| Crystal | Symmetry | System | Method | Remark | Result |
|---|---|---|---|---|---|
| TaMnRuAl | F-43m, No. 216 | (001) plane strained biaxially by -1% | PET-OMat-S (machine-learned potential) | - | total energy per atom referenced to zero strain 2.777 meV per atom; half-trace of the in-plane stress tensor (compression negative) -3.085 GPa |
| Ga<sub>2</sub>PF | R3m, No. 160 | - | LDA | doubtful: it includes the strain energy of another functional's geometry | E<sub>form</sub> -1.01 eV per atom |
| TiRuO<sub>4</sub> | P2<sub>1</sub>/c, No. 14 | - | PBEsol | doubtful: it includes the strain energy of another functional's geometry | E<sub>form</sub> -1.93 eV per atom |
| SnSiS2Se2 | C2 | +4.5% biaxial strain in the (001) plane, other dimensions held | CHGNet 0.3.0 (machine-learned potential) | - | total energy per atom referenced to zero strain 9.629 meV per atom; half-trace of the in-plane stress tensor (compression negative) 1.068 GPa |